Ag(111)/Sc<sub>2</sub>O<sub>3</sub>(110) (bixbyite structure) was studied in r²SCAN+rVV10, where its spacing equals 2.28 Å.
Ni(111)/Na<sub>2</sub>O(110) (antifluorite structure) was studied in r²SCAN+rVV10, where its spacing equals 2.32 Å.
Within r²SCAN+rVV10, Pd(001)/HfO<sub>2</sub>(001) (tetragonal zirconia structure) is found to have a spacing of 1.75 Å.
Ti(0001) on HfO2(210) (polar orthorhombic hafnia structure) was studied in r²SCAN+rVV10, where its spacing equals 1.34 Å.
Within r²SCAN+rVV10, Ca(111)/O-terminated PdCoO<sub>2</sub>(0001) (delafossite structure) is found to have a spacing of 1.49 Å.
Ru(0001)/MgF<sub>2</sub>(101) (rutile structure) was studied in r²SCAN+rVV10, where its spacing equals 2.21 Å.
Within r²SCAN+rVV10, Au(001)/Nb<sub>2</sub>O<sub>5</sub>(100) (B-type pentoxide structure) is found to have a spacing of 2.39 Å.
Zn(0001)/Sr-terminated SrHfO<sub>3</sub>(101) (orthorhombic perovskite structure) was studied in r²SCAN+rVV10, where its spacing equals 2.66 Å.
Within r²SCAN+rVV10, RuAl(110)/TiB(210) (FeB structure) is found to have a spacing of 1.75 Å.
Co(0001)/NaTaO<sub>3</sub>(120) (orthorhombic perovskite structure) was studied in r²SCAN+rVV10, where its spacing equals 1.44 Å.
TiAl(101)/HfO<sub>2</sub>(001) (tetragonal zirconia structure) was studied in r²SCAN+rVV10, where its spacing equals 1.20 Å.
Within r²SCAN+rVV10, Co(0001)/ZnF<sub>2</sub>(110) (rutile structure) is found to have a spacing of 1.88 Å.